First-principles data

hexagonal SiC (space group No. 186), 6H, uniaxial tensile stress along [0001] | r²SCAN | lateral strain in the [21̄1̄0] direction at 1% elongation -0.1 % | lateral strain in the [21̄1̄0] direction at 2.5% elongation -0.2 % | lateral strain in the [21̄1̄0] direction at 5% elongation -0.3 % | lateral strain in the [21̄1̄0] direction at 7.5% elongation -0.4 % | lateral strain in the [21̄1̄0] direction at 10% elongation -0.4 % | lateral strain in the [21̄1̄0] direction at 12.5% elongation -0.4 %
regular aluminum–oxygen bond near the interface of Al₂O₃ on As-terminated In₀.₅Ga₀.₅As(001), 1.7 Å into the amorphous Al2O3 from interface 1, the upper As-terminated (001) face of In0.5Ga0.5As against Al2O3, total charge 0, reaction: Al-O + H2 → Al-H + H-O | r²SCAN (remark: one path at one site in one model; may include a change elsewhere in the stack; not checked against measurements) | initial-state energy on the reaction path, measured from the bare neutral site and isolated H₂ 0.81 eV | transition-state energy relative to the isolated neutral site and gas-phase H₂ 1.78 eV | final-state energy relative to the isolated neutral site and gas-phase H₂ 0.23 eV
B-Nb₂O₅, Ruᵢ defect | DD-RSH-CAM (remark: a lower state may be missing; less sure for a partly filled d or f shell; this method missed its lab check) | trap depth E_c − E_t (+/2+) 0.55 eV
cubic ordered AlSb₀.₁₂₅As₀.₈₇₅ (space group No. 216), vanadium replacing Al, site 16e of an ordered alloy, neighbours 3×As and 1×Sb, ⟨d⟩ = 2.49 Å | HSE (remark: less sure for a partly filled d or f shell; this method missed its lab check) | trap level E_t − E_v (-/0) 1.48 eV | trap depth E_c − E_t (-/0) 0.18 eV